DFT results

When orthorhombic RaCuScS3 (Cmcm, #63) is calculated with hybrid DFT (HSE06), the calculated least direct gap is 2.00 eV, the calculated band gap with spin-orbit coupling is 1.81 eV and the calculated least direct gap with spin-orbit coupling is 2.00 eV.
We ran hybrid DFT (HSE06) on AgIn(SeO4)2 (R-3) and found that its calculated least direct gap is 3.91 eV and its calculated band gap with spin-orbit coupling is 3.63 eV.
When brownmillerite Ca2MnGaO5 (Ima2, #46) is calculated with hybrid DFT (HSE06), the calculated least direct gap is 0.30 eV.
When cubic ZnSi23 (Pm-3n, #223) is calculated with hybrid DFT (HSE06), the calculated least direct gap is 1.18 eV and the calculated band gap with spin-orbit coupling is 1.14 eV.
When orthorhombic CsNaLiBr3 (Cmcm, #63) is calculated with hybrid DFT (HSE06), the calculated least direct gap is 5.77 eV, the calculated band gap with spin-orbit coupling is 5.59 eV and the calculated least direct gap with spin-orbit coupling is 5.59 eV.
We ran hybrid DFT (HSE06) on rhombohedral Ba2CaMg3F12 (R-3m, #166) and found that its calculated least direct gap is 8.95 eV and its calculated band gap with spin-orbit coupling is 8.88 eV.
We ran hybrid DFT (HSE06) on RbScSnI6 (P312) and found that its calculated least direct gap is 2.97 eV, its calculated band gap with spin-orbit coupling is 2.73 eV and its calculated least direct gap with spin-orbit coupling is 2.78 eV.
We ran hybrid DFT (HSE06) on monoclinic PdCl4 (C2/c, #15) and found that its calculated least direct gap is 1.90 eV and its calculated band gap with spin-orbit coupling is 1.82 eV.
When monoclinic Sr2EuUO6 (P2_1/c, #14) is calculated with hybrid DFT (HSE06), the calculated least direct gap is 1.55 eV.
We ran hybrid DFT (HSE06) on K2SnSeS (P21/m) and found that its calculated least direct gap is 2.01 eV, its calculated band gap with spin-orbit coupling is 1.86 eV and its calculated least direct gap with spin-orbit coupling is 1.99 eV.
We ran hybrid DFT (HSE06) on monoclinic SrLaMnTaO6 (Pc, #7) and found that its calculated least direct gap is 4.11 eV and its calculated band gap with spin-orbit coupling is 4.07 eV.
When monoclinic Li2AlCrO4 (P2/m, #10) is calculated with hybrid DFT (HSE06), the calculated least direct gap is 5.51 eV.
When monoclinic TlAgBiCl6 (C2, #5) is calculated with hybrid DFT (HSE06), the calculated least direct gap is 0.88 eV and the calculated band gap with spin-orbit coupling is 0.84 eV.
We ran hybrid DFT (HSE06) on monoclinic Sr2Sn(OH)8 (P2_1/c, #14) and found that its calculated least direct gap is 5.85 eV, its calculated band gap with spin-orbit coupling is 5.74 eV and its calculated least direct gap with spin-orbit coupling is 5.85 eV.
We ran r2SCAN+rVV10 on monoclinic Ba2SiSe5 (Cm, #8) and found that its calculated least direct gap is 1.23 eV.
When tetragonal Rb2KScF6 (I4/m, #87) is calculated with hybrid DFT (HSE06), the calculated least direct gap is 8.88 eV and the calculated band gap with spin-orbit coupling is 8.82 eV.
We ran hybrid DFT (HSE06) on rhombohedral KPbBr3 (R3c, #161) and found that its calculated least direct gap is 3.27 eV, its calculated band gap with spin-orbit coupling is 2.12 eV and its calculated least direct gap with spin-orbit coupling is 2.13 eV.
We ran hybrid DFT (HSE06) on rhombohedral BaCN2 (R-3m, #166) and found that its calculated least direct gap is 5.07 eV and its calculated band gap with spin-orbit coupling is 3.98 eV.
When CeYO2Br2 (P4mm) is calculated with hybrid DFT (HSE06), the calculated least direct gap is 3.51 eV.
When trigonal CsPbHoCl6 (P312, #149) is calculated with hybrid DFT (HSE06) (remark: 4f levels left out), the calculated least direct gap is 5.67 eV.
When monoclinic RbSnF5 (C2/c, #15) is calculated with hybrid DFT (HSE06), the calculated least direct gap is 7.24 eV, the calculated band gap with spin-orbit coupling is 7.24 eV and the calculated least direct gap with spin-orbit coupling is 7.24 eV.
We ran hybrid DFT (HSE06) on monoclinic Sr2Bi2O2S3 (C2/m, #12) and found that its calculated least direct gap is 2.17 eV, its calculated band gap with spin-orbit coupling is 1.61 eV and its calculated least direct gap with spin-orbit coupling is 1.72 eV.
When triclinic AsPS4 (P-1, #2) is calculated with r2SCAN+rVV10, the calculated least direct gap is 2.46 eV.
We ran hybrid DFT (HSE06) on monoclinic KGaTi2O6 (C2/c, #15) and found that its calculated least direct gap is 5.18 eV and its calculated band gap with spin-orbit coupling is 5.16 eV.